Task: estimate the r2SCAN+rVV10 with HSE06 band edges result for the tetragonal MnPt(001)/tetragonal LaCuOS(001) interface (remark: this method failed a lab check: a barrier's change between two metals on one substrate).
Answer: n-type Schottky barrier height 2.16 eV and p-type Schottky barrier height 0.69 eV

Task: estimate the r2SCAN+rVV10 with HSE06 band edges result for the cubic Ir2P(110)/orthorhombic GdScO3(100) interface (remark: this method failed a lab check: a barrier's change between two metals on one substrate; 4f levels left out).
Answer: n-type Schottky barrier height 3.28 eV and p-type Schottky barrier height 3.00 eV

Task: estimate the r2SCAN with HSE06 band edges result for Hf5Ge3 on top of ZnO(0001) (remark: this method failed its lab check).
Answer: n-type Schottky barrier height -0.81 eV and p-type Schottky barrier height 3.31 eV

Q: What does r2SCAN+rVV10 with HSE06 band edges give for Nb(110) on MgO(001) (rock salt structure)?
A: The n-type Schottky barrier height is 2.63 eV.

Task: estimate the r2SCAN+rVV10 with HSE06 band edges result for the cubic TaC(100)/cubic YNiSb(100) interface (remark: this method failed a lab check: a barrier's change between two metals on one substrate).
Answer: n-type Schottky barrier height 0.16 eV and p-type Schottky barrier height 0.24 eV

Task: estimate the r2SCAN+rVV10 with HSE06 band edges result for the tetragonal RuO2(100)/cubic SrZrO3(100) interface (remark: this method failed a lab check: a barrier's change between two metals on one substrate).
Answer: n-type Schottky barrier height 2.88 eV and p-type Schottky barrier height 1.97 eV

Task: estimate the r2SCAN+rVV10 with HSE06 band edges result for Pmn21 WTe2(001) on I4/mmm PbF4(001) (remark: this method failed a lab check: a barrier's change between two metals on one substrate).
Answer: n-type Schottky barrier height -0.01 eV and p-type Schottky barrier height 3.77 eV

Q: What does r2SCAN with HSE06 band edges give for CoGa3 on top of ZnO(0001) (remark: this method failed its lab check)?
A: The n-type Schottky barrier height is 0.14 eV and the p-type Schottky barrier height is 2.36 eV.